DFT results

With DFT (LDA), we obtain for a neutral Si monovacancy (site 4 of 4) in C3 Ge3 Si4 Sn2 (P1) (24-atom simulation cell) an average DOS within approximately ±0.4 eV of the Fermi level of 0.175 states/eV per atom. Calculations on the (11-20) surface of CoAg2Al2 (R3m) (8.4 Å film) with DFT-PBEsol yield a surface formation energy of 1.21 J m⁻². With DFT-HSE06, we obtain for a thin film exposing the (100) face of Bi1 Cu1 O3 (slab thickness of about 10 Å, indexed in the ordered cell, Bi atoms nearest the surface replaced with Sb) an average DOS within approximately ±0.2 eV of the Fermi level of 0.191 states/eV per atom. Calculations on a neutral Hf monovacancy in Hf4 Ni1 Si1 (P4/mcc) (24-atom host supercell, chemical potentials taken from the elemental phases) with DFT-PBEsol yield an E_form of 3.33 eV. Calculations on substitutional Y on the Te site in beta-TeO3 (substituted fraction x = 1/8) with DFT-PBEsol yield a total spin moment ms of the cell of 3 μB and a maximum site-projected spin moment of 0.242 μB. Calculations on the (110) surface of AuAgIn (I4mm) (6.7 Å film) with DFT-PBEsol yield a nearest-neighbor distance averaged over all atoms of 2.829 angstrom, a film thickness measured between the outermost atomic centers of 4.989 angstrom and a minimum interatomic distance of 2.817 angstrom. Calculations on the B1 SrS (0 0 1) surface (thickness t = 17.9 Å) with DFT-r2SCAN yield an electron affinity χ of 1.85 eV. With PBEsol+D3(BJ), we obtain for the (101) surface of SrMgZn (P4/nmm) (7.9 Å film) an average DOS within approximately ±0.2 eV of the Fermi level of 0.780 states/eV per atom. Calculations on the As1 O4 Pd1 (1 1 0) surface (I41md) (thickness t = 6.9 Å) with DFT-r2SCAN yield a WF of 7.34 eV. As measured, Fe3 O4 (Fd-3m) has an ordered moment of 3.7 μB (powder, for Fe, 298 K, B (octahedral) site, room temperature uncertain). With DFT-HSE06, we obtain for Fe3 O4 (I41/amd) a maximum site-projected spin moment of 4.020 μB. With DFT-r2SCAN, we obtain for Sc5Ag4In (P4/mmm) a cell length a of 3.431 angstrom and a unit cell dimension c of 17.37 angstrom. Calculations on Al2 O1 Y6 (Fm-3m) with DFT-PBEsol yield a bulk elastic modulus of 68 GPa. With BEEF-vdW, we obtain for Br3 Cu1 Fe1 I1 (P1) a maximum site-projected spin moment of 3.546 μB. Calculations on the Cd3 Pb1 S4 (0 1 0) surface (Cm) (thickness t = 6.3 Å) with HISS+SOC yield a calculated VBM–CBM gap of 2.56 eV. Calculations on Bi substituting for Si in Zr2TaSi2 (P4/mbm) (12.5% Bi) with r2SCAN+SOC (remark: doubtful: the average over energy may be far from the value at the Fermi level itself, and can even change the other way) yield an average DOS within approximately ±0.4 eV of the Fermi level of 0.400 states/eV per atom. With DFT-r2SCAN, we obtain for substitutional Zn on the Ni site (next to 4 Ni and 8 Pt) in Ni1 Pt1 (C2/m) (substituted fraction x = 1/16) a cell length a of 5.342 angstrom, a unit-cell parameter b of 5.331 angstrom, a unit cell dimension c of 7.904 angstrom, a doped-site bond distance d_avg, averaged over the 12 nearest neighbours of 2.679 angstrom and a relative variation of the volume per atom of 0.785 %.